Calculations on a metal-ferroelectric-metal stack of (111)-oriented Pca2_1 Hf0.5Zr0.5O2 and Rh(111) electrodes at zero bias (6 cation planes thick, ordered alloy, fcc Rh strained to fit the film, abrupt single-domain model, polarization counted from cubic fluorite, with 1/2 F added for each outermost cation at its top interface, polarized toward the top interface) with PBEsol on r²SCAN+rVV10 geometries (remark: not checked against measurements; rough, as the potential in the film isn't linear; the film became distorted at an interface) yield an out-of-plane electric field E_film (negative if opposed to the polarization P) of 1.7 MV/cm.
Calculations on a shorted capacitor of polar (Pca21) Hf0.5Zr0.5O2 (001) between Si-ended WSi2(001) electrodes (8 cation planes thick, ordered alloy, tetragonal WSi2 strained to fit the film, abrupt single-domain model, polarization counted from cubic fluorite) with RPBE on r²SCAN+rVV10 geometries (remark: not checked against measurements) yield an out-of-plane electric field E_film (negative if opposed to the polarization P) of 5.0 MV/cm.